Calculated properties

HSE06 with spin–orbit coupling run on kesterite Cu₂MgSnSe₄, electron carriers finished: Seebeck coefficient α for a doping density of 1e+18/cm³ at 900 K = -422 μV/K, Seebeck coefficient α for a doping density of 1e+19/cm³ at 900 K = -248 μV/K, Seebeck coefficient α for a doping density of 1e+20/cm³ at 900 K = -143 μV/K
r2SCAN with spin–orbit coupling run on cubic Mg₆ZrO₈ [Fm3̄m, No. 225], mobile holes (h⁺) finished: Seebeck coefficient α for a doping density of 1e+18/cm³ at 900 K = 875 μV/K, Seebeck coefficient α for a doping density of 1e+19/cm³ at 900 K = 677 μV/K, Seebeck coefficient α for a doping density of 1e+20/cm³ at 900 K = 478 μV/K, Seebeck coefficient α for a doping density of 1e+21/cm³ at 900 K = 279 μV/K
r2SCAN with spin–orbit coupling run on hexagonal WAl₅ [P6₃22, No. 182], mobile holes (h⁺) (remark: The undoped crystal's own electrons and holes change the coefficient by 10 μV/K or more up to 10²¹ per cm³ at 300 K, up to 10²¹ at 600 K and up to 10²¹ at 900 K, and the second set's often at heavier doping and lower temperature too. Those values, of which some even have their sign reversed, hang on the overlap, and on giving electrons and holes the same relaxation time. HSE06 gives these bands no gap) finished: Seebeck coefficient α for a doping density of 1e+18/cm³ at 900 K = -5 μV/K, Seebeck coefficient α for a doping density of 1e+19/cm³ at 900 K = -5 μV/K, Seebeck coefficient α for a doping density of 1e+20/cm³ at 900 K = -5 μV/K, Seebeck coefficient α for a doping density of 1e+21/cm³ at 900 K = -6 μV/K
HSE06 with spin–orbit coupling run on PbS2 [I4/mcm], electrons finished: Seebeck coefficient α for a doping density of 1e+18/cm³ at 900 K = -68 μV/K, Seebeck coefficient α for a doping density of 1e+19/cm³ at 900 K = -237 μV/K, Seebeck coefficient α for a doping density of 1e+20/cm³ at 900 K = -167 μV/K, Seebeck coefficient α for a doping density of 1e+21/cm³ at 900 K = -50 μV/K
r2SCAN with spin–orbit coupling run on rhombohedral BaZnCr₂O₈ [R3̄, No. 148], electron carriers (remark: The electrons are so heavy that they may hop rather than move in bands, which the calculation assumes) finished: Seebeck coefficient α for a doping density of 1e+18/cm³ at 900 K = -850 μV/K, Seebeck coefficient α for a doping density of 1e+19/cm³ at 900 K = -652 μV/K, Seebeck coefficient α for a doping density of 1e+20/cm³ at 900 K = -453 μV/K, Seebeck coefficient α for a doping density of 1e+21/cm³ at 900 K = -255 μV/K
HSE06 with spin–orbit coupling run on cubic LiMgAs [F4̄3m, No. 216], mobile holes (h⁺) finished: Seebeck coefficient α for a doping density of 1e+18/cm³ at 900 K = 698 μV/K, Seebeck coefficient α for a doping density of 1e+19/cm³ at 900 K = 501 μV/K, Seebeck coefficient α for a doping density of 1e+20/cm³ at 900 K = 308 μV/K, Seebeck coefficient α for a doping density of 1e+21/cm³ at 900 K = 145 μV/K
HSE06 with spin–orbit coupling run on cubic MgO₂, electron carriers finished: Seebeck coefficient α for a doping density of 1e+18/cm³ at 900 K = -887 μV/K, Seebeck coefficient α for a doping density of 1e+19/cm³ at 900 K = -689 μV/K, Seebeck coefficient α for a doping density of 1e+20/cm³ at 900 K = -490 μV/K, Seebeck coefficient α for a doping density of 1e+21/cm³ at 900 K = -291 μV/K
HSE06 with spin–orbit coupling run on Hg2CdS3 [Cc], electrons finished: Seebeck coefficient α for a doping density of 1e+18/cm³ at 900 K = -349 μV/K, Seebeck coefficient α for a doping density of 1e+19/cm³ at 900 K = -172 μV/K